According to r2SCAN+rVV10 with independent particles and HSE06's gap, at 589 nm, copper beryllium nitride (CuBe<sub>4</sub>N<sub>3</sub>) (space group R-3m) (gap: HSE06, wavelength: 589, thickness: 500) has a sub-direct-gap refractive index n(589 nm) of 2.91 and a birefringence Δn at 589 nm for a photon energy below the direct gap of 0.468.